r2SCAN shifted to the HSE06 gap + SOC gives Tl$_{3}$SbS$_{3}$ (R3m) a theoretical absorption onset energy minus bandgap of 0.20 eV, an E$_{onset}$ (direct absorption, α = 10/μm) of 2.29 eV, a direct-transition absorption coefficient α(589 nm) of 8.3 per μm and a limiting efficiency of a 0.5-micrometre-thick solar cell based on the direct absorption spectrum of 22.6 %.
DFT-r2SCAN predicts that Mg12Pd6Ga (R-3) has a minimum Mg–Pd interatomic distance of 2.73 Å and a minimum Pd–Ga interatomic distance of 2.78 Å.